We ran DFT (r2SCAN) on the (10-1) surface plane of monoclinic Ba2 Ga1 O5 Y1 [P2_1/c] and found that its surface energy is 1.0 J/m².
When the (100) surface plane of tetragonal Si3 Tc5 [I4/mcm] is calculated with DFT (r2SCAN), the surface energy is 2.3 J/m².
We ran r2SCAN+rVV10 on the (001) surface plane of tetragonal ordered Hg0.25Cd0.75Se [P-4m2] and found that its surface energy is 0.3 J/m².
We ran DFT (r2SCAN) on the (010) surface plane of monoclinic Al4 Na1 O27 Re4 W3 [Pc] and found that its surface energy is 1.2 J/m².
We ran DFT (r2SCAN) on the (22-1) surface plane of monoclinic sodium bismuth sulfide [C2/c] and found that its surface energy is 0.3 J/m².
We ran r2SCAN+rVV10 on the (210) surface of RbAu [Fm-3m] and found that its surface energy is 0.3 J/m².
We ran r2SCAN+rVV10 on the (11-28) surface plane of hexagonal tin(II) telluride [P6_3mc] and found that its surface energy is 0.4 J/m².
We ran DFT (r2SCAN) on the (010) surface plane of alpha-bismuth tantalate and found that its surface energy is 0.7 J/m².
When the (10-10) surface plane of rhombohedral Cs1 Ge7 P15 [R3m] is calculated with r2SCAN+rVV10 (remark: may be polar), the surface energy is 0.8 J/m².
When the (100) surface plane of triclinic ruthenium monophosphide [P-1] is calculated with DFT (r2SCAN), the surface energy is 1.5 J/m².
When the (001) surface of Os5Al3 [P4/mmm] is calculated with DFT (r2SCAN), the surface energy is 2.1 J/m².
When the (110) surface plane of monoclinic Cs1 Ga1 Te3 Zn1 [C2/c] is calculated with DFT (r2SCAN), the surface energy is 0.3 J/m².